DFT results

According to ωB97M-V//PBE0-D3(BJ), the gas-phase reaction BiH2(NCO) → BiH + HNCO (remark: not checked against measurements; the products need a change of spin) has an enthalpy of activation, ΔH‡, at T = 298 K for one step of 156.5 kJ mol⁻¹, a ΔG‡ (298 K, 1 bar), one step of 157 kJ mol⁻¹, a ΔG‡ (500 K, 1 bar), one step of 156 kJ mol⁻¹ and a ΔG‡ (700 K, 1 bar), one step of 156 kJ mol⁻¹. At the CCSD(T)//PBE0-D3(BJ) level, the gas-phase reaction WOCl4 + NH3 → WOCl3(NH2) + HCl (remark: not checked against measurements; the barrier from the reactants' complex may be much higher) shows a Δ‡H (one step, 298 K, from separated reactants) of 55.1 kJ mol⁻¹. At the ωB97M(2)//PBE0-D3(BJ) level, the gas-phase reaction MnCp2 + HF → MnCpF + CpH (remark: not checked against measurements; a ground state's spin is unsure; the reactants first form a complex; the barrier from the reactants' complex may be much higher) shows a Δ‡H (one step, 298 K, from separated reactants) of 1.9 kJ mol⁻¹. According to r2SCAN-D4//ωB97M-V, the gas-phase reaction NbHCl4 → NbCl3 + HCl (remark: not checked against measurements; the products need a change of spin) has an enthalpy of activation, ΔH‡, at T = 298 K for one step of 186.5 kJ mol⁻¹. According to optB88-vdW//PBE0-D3(BJ), the gas-phase reaction SiH4 → SiH2 + H2 (remark: the same calculation in ωB97M-V missed its lab check on main-group barriers; the saddle lies below the separated products) has a ΔH‡ at 298 K for one step of 215.0 kJ mol⁻¹. At the PW6B95-D3(BJ)//ωB97X-D3(BJ) level, the gas-phase reaction MoOF4 + Si(CH3)(OSiH3)3 → Mo(OSi(OSiH3)3)(CH3)F4 (second reactant: a molecular model of a methyl; surface modeled: a low-k organosilicate) (remark: not checked against measurements) shows an enthalpy of activation at 298 K (singlet pathway, from separated reactants) of 190.9 kJ mol⁻¹. At the PW6B95-D3(BJ)//ωB97X-D3(BJ) level, the SiH2(CH3)(N(CH3)2) + AlH(CH3)2 product channel of the gas-phase SiH3N(CH3)2 + Al(CH3)3 reaction (remark: not checked against measurements) shows an enthalpy of activation at 298 K (singlet pathway, from separated reactants) of 41.6 kJ mol⁻¹. At the PBE0-D3(BJ)//ωB97X-D3(BJ) level, the ligand-exchange pathway from BCl3 + SiH4 to BHCl2 + SiH3Cl in the gas phase (remark: not checked against measurements) shows an enthalpy of activation at 298 K (singlet pathway, from separated reactants) of 84.5 kJ mol⁻¹. According to ωB97M-V//ωB97X-D3(BJ), the gas-phase reaction CH3C(O)OH + cyclo[OSiH2OSiH2OSiH2OSiH2] → CH3C(O)OSiH2OSiH2OSiH2OSiH2OH (second reactant: a molecular model of a siloxane ring of four Si; surface modeled: silica) (remark: not checked against measurements) has an enthalpy of activation at 298 K (singlet pathway, from separated reactants) of 43.4 kJ mol⁻¹. At the PBE0-D3(BJ) level, the gas-phase reaction Hf(NiPr2)4 → Hf(NHiPr)(NiPr2)3 + propene (remark: not checked against measurements) shows an enthalpy of activation, ΔH‡, at T = 298 K for one step of 267.2 kJ mol⁻¹ and a single-step entropy of the transition state relative to the reactants at 298 K and 1 bar of -11 J/(mol K). According to PBE0-D3(BJ), the gas-phase reaction BiH2(OH) → BiH + H2O (remark: not checked against measurements; the products need a change of spin) has an enthalpy of activation, ΔH‡, at T = 298 K for one step of 149.8 kJ mol⁻¹ and a single-step entropy of the transition state relative to the reactants at 298 K and 1 bar of 2 J/(mol K). At the ωB97M-V//ωB97X-D3(BJ) level, the gas-phase reaction HfCp2Cl2 + Si(O)(OSiH3)2 → Hf(OSi(OSiH3)2(cyclo[CHCHCHCHCH]))CpCl2 (second reactant: a molecular model of a silanone, which is an Si=O; surface modeled: silica) (remark: not checked against measurements) shows an enthalpy of activation at 298 K (singlet pathway, from separated reactants) of 48.6 kJ mol⁻¹. At the CCSD(T)//PBE0-D3(BJ) level, the gas-phase reaction WO2I2 + H2 → WO2HI + HI (remark: not checked against measurements) shows a Δ‡H (one step, 298 K, from separated reactants) of 151.3 kJ mol⁻¹. According to ωB97M-V//PBE0-D3(BJ), the gas-phase reaction GaMe2Et → GaHMe2 + C2H4 (remark: this method missed its lab check) has an enthalpy of activation, ΔH‡, at T = 298 K for one step of 149.5 kJ mol⁻¹, a ΔG‡ (298 K, 1 bar), one step of 158 kJ mol⁻¹, a ΔG‡ (500 K, 1 bar), one step of 161 kJ mol⁻¹ and a ΔG‡ (700 K, 1 bar), one step of 164 kJ mol⁻¹. At the PBE0-D3(BJ)//ωB97X-D3(BJ) level, NH3 oxidative addition at Rh(Me-amd)(CO) forming RhH(Me-amd)(NH2)(CO) in the gas phase (Me-amd: N,N'-dimethylacetamidinate) (remark: the same calculation in ωB97M-V missed its lab check on activation energies) shows an enthalpy of activation at 298 K (singlet pathway, from separated reactants) of -0.9 kJ mol⁻¹. At the ωB97M-V//PBE0-D3(BJ) level, the gas-phase reaction Nb(OMe)5 + NH3 → Nb(NH2)(OMe)4 + MeOH (remark: not checked against measurements; the saddle lies below the separated products; the barrier from the reactants' complex may be much higher) shows a Δ‡H (one step, 298 K, from separated reactants) of 12.4 kJ mol⁻¹, a ΔG^‡ at 298 K, 1 bar for one step, referenced to isolated reactants of 62 kJ mol⁻¹, a ΔG^‡ at 500 K, 1 bar for one step, referenced to isolated reactants of 96 kJ mol⁻¹ and a ΔG^‡ at 700 K, 1 bar for one step, referenced to isolated reactants of 129 kJ mol⁻¹. According to r2SCAN-D4//ωB97X-D3(BJ), the gas-phase silylation Ti(N(CH3)2)3Cp + Si2H6 → Ti(N(CH3)2)2(SiH3)Cp + SiH3N(CH3)2 (remark: not checked against measurements) has an enthalpy of activation at 298 K (singlet pathway, from separated reactants) of 122.7 kJ mol⁻¹. At the ωB97M-V//PBE0-D3(BJ) level, the gas-phase reaction As(OEt)3 → As(OH)(OEt)2 + C2H4 (remark: not checked against measurements) shows an enthalpy of activation, ΔH‡, at T = 298 K for one step of 247.3 kJ mol⁻¹, a ΔG‡ (298 K, 1 bar), one step of 249 kJ mol⁻¹, a ΔG‡ (500 K, 1 bar), one step of 250 kJ mol⁻¹ and a ΔG‡ (700 K, 1 bar), one step of 250 kJ mol⁻¹. At the ωB97M(2)//PBE0-D3(BJ) level, the gas-phase reaction SiMe3Cl + NH3 → SiMe2Cl(NH2) + CH4 (remark: not checked against measurements; the barrier from the reactants' complex may be much higher) shows a Δ‡H (one step, 298 K, from separated reactants) of 233.2 kJ mol⁻¹. At the CCSD(T)//ωB97X-D3(BJ) level, the gas-phase oxidative addition PtCl2(CO)2 + CH3OH → PtH(CH3O)Cl2(CO)2 (remark: the same calculation in ωB97M-V missed its lab check on activation energies; its basis overbinds saddles with such heavy atoms, so the barrier is probably too low) shows an enthalpy of activation at 298 K (singlet pathway, from separated reactants) of 251.1 kJ mol⁻¹. According to ωB97M(2)//PBE0-D3(BJ), the gas-phase reaction Nb(NtBu)(NEt2)3 + HF → Nb(NtBu)F(NEt2)2 + HNEt2 (remark: not checked against measurements; the reactants first form a complex; the barrier from the reactants' complex may be much higher) has a Δ‡H (one step, 298 K, from separated reactants) of -38.4 kJ mol⁻¹. According to rev-vdW-DF2//PBE0-D3(BJ), the gas-phase reaction Rh(MeCp)(chd) → Rh(cyclo[CH2CHCHCHCHCH]) + cyclo[C(CH3)CHCH2CHCH] (chd: 1,3-cyclohexadiene) (remark: the same calculation in ωB97M-V missed its lab check on main-group barriers; the saddle lies below the separated products) has a ΔH‡ at 298 K for one step of 250.9 kJ mol⁻¹. At the r2SCAN-D4//PBE0-D3(BJ) level, the gas-phase reaction WCp2H2 + HF → WCp2HF + H2 (remark: not checked against measurements; the barrier from the reactants' complex may be much higher) shows a Δ‡H (one step, 298 K, from separated reactants) of 149.6 kJ mol⁻¹. At the r2SCAN-D4//PBE0-D3(BJ) level, the gas-phase reaction ZnMe(StBu) → ZnMe(SH) + Me2C=CH2 (remark: not checked against measurements) shows an enthalpy of activation, ΔH‡, at T = 298 K for one step of 198.3 kJ mol⁻¹.